Simulation summary

formula	symmetry	functional	remark	formation energy referenced to the P63/mmc phases of LiO and LiS [meV atom⁻¹]
Li2SO	P63mc, #186	DFT (r2SCAN)	doubtful: it includes the strain energy of another functional's geometry	87.45